Computed values

α-cristobalite SiO2(101) with 4.9 single silanols per nm², C atom (in C7H11NZr; bonded to 3 H and N; one of 2 alike) of the adsorbed product of the step O-Zr(C5H5)(NMe2)2* + H → O-Zr(C5H5)(NMe2)* + HNMe2 (earlier: ZrCp(NMe2)3 binds at O-H and loses NMe2 as HNMe2), coverage 0.61 per nm²
functional: PBEsol ΔSCF on r2SCAN+rVV10 geometries
remark: not checked against measurements; the product may have lower forms
C 1s XPS peak shift on the binding-energy scale, referenced to the C site bonded to 3 H and N in the gas-phase ZrCp(NMe2)3 precursor: -0.40 eV

hydroxylated monoclinic HfO2(001), with 7.6 bridging OH per nm², C atom (in C3H8HfN; bonded to 2 H, N and C) of the adsorbed product of the step O-H* + (O)2Hf(NEtMe)2* → (O)3Hf(NEtMe)* + HNEtMe (earlier: Hf(NEtMe)4 binds at O-H and loses NEtMe as HNEtMe, then the grafted group loses NEtMe as HNEtMe to another O-H), coverage 0.95 per nm²
functional: r2SCAN ΔSCF on r2SCAN+rVV10 geometries
remark: not checked against measurements; the product may have lower forms
shift in C 1s core binding energy relative to carbon attached to 2 H, N and another C in Hf(NMeEt)4 gas: -0.02 eV
ΔEIS(C 1s) relative to C bonded to 2 H, N and C in gaseous Hf(NEtMe)4: 0.68 eV
core-hole screening contribution to the C 1s BE shift, referenced to C bonded to 2 H, N and C in gaseous tetrakis(ethylmethylamino)hafnium: -0.70 eV